Calculated properties

DFT (r2SCAN) run on HfMo2N3 (No. 12), uniaxial strain ∥ [010]: +0.8% finished: near-Fermi-level density of states (DOS, window half-width ≈ 0.4 eV) = 0.341 states/eV per atom, E(ε) − E(0) = 0.975 meV atom⁻¹, applied uniaxial stress (σ > 0 for tension) = 3.281 GPa